Calculated properties

Compound & System & Functional & Remark & Isotropic ⁵⁵Mn hyperfine coupling a [MHz] & Axial ⁵⁵Mn hyperfine coupling b (A∥ = a + 2b) [MHz] \\
\hline
zinc-blende GaP & Mn$_\text{Ga}$ defect, charge 0, spin 2, about C3v symmetry, nucleus: Mn with 4 P at 2.40 to 2.42 Å, part of the defect and with the most spin & PBEsol on HSE06 geometries & transition-metal guests' couplings missed their lab check; the orbital term is left out, and may be large & -56.3 & -8.74 \\